Computed values

r2SCAN+rVV10 predicts that cubic CaF₂(110)/cubic Si(110), fit 2 has a work of separation of 0.898 J/m², a shortest distance across of 1.79 Å and an interface dipole of -3.40 eV.

r2SCAN+rVV10 gives orthorhombic MoO₃(100)/tetragonal Ba₂CaWO₆(110) a work of separation of 0.579 J/m², a shortest distance across of 2.70 Å and an interface dipole of 2.69 eV.

r2SCAN+rVV10 gives hexagonal MoC(112̄0)/hexagonal AlN(112̄0) (remark: this method failed a lab check: work of separation) a work of separation of 2.23 J/m².

r2SCAN+rVV10 predicts that Fm-3m K2O(111) on Fm-3m Li2O(111) has a work of separation of 0.181 J/m², a shortest distance across of 2.59 Å and an interface dipole of -0.168 eV.

r2SCAN+rVV10 predicts that F-43m SiGe(110) on F-43m GaAs(110) has a work of separation of 2.30 J/m², a shortest distance across of 2.39 Å and an interface dipole of 0.239 eV.

r2SCAN+rVV10 predicts that cubic InP(110)/hexagonal MoSe₂(0001) has a work of separation of 0.273 J/m², a shortest distance across of 3.36 Å and an interface dipole of 0.0470 eV.

r2SCAN+rVV10 gives the Sr(111)–Nb₂C(011̄1) interface a work of separation of 1.79 J/m², a work of adhesion (at most twice the metal's surface energy) of 0.859 J/m², a contact angle of 0 degrees and a spacing of 2.71 Å.

r2SCAN+rVV10 predicts that P63/mmc Ru(0001) on P4/mmm MnPt(101) has a work of separation of 4.65 J/m², a shortest distance across of 2.72 Å and a contact potential of 0.0293 eV.

r2SCAN+rVV10 predicts that orthorhombic BaPd(010)/tetragonal TiAl₃(101) has a work of separation of 1.69 J/m², a shortest distance across of 2.40 Å and a contact potential of -1.91 eV.

r2SCAN+rVV10 predicts that rutile RuO₂(100)/trirutile MgTa₂O₆(100) (remark: this method failed a lab check: work of separation) has a work of separation of 1.02 J/m².

r2SCAN+rVV10 gives P63/mmc Tc(10-11) on P63mc AlN(11-20) (remark: this method failed a lab check: work of separation) a work of separation of 2.87 J/m².

r2SCAN+rVV10 predicts that Fm-3m NaF(100) on Fm-3m LiF(100) has a work of separation of 0.269 J/m², a shortest distance across of 2.03 Å and an interface dipole of -0.381 eV.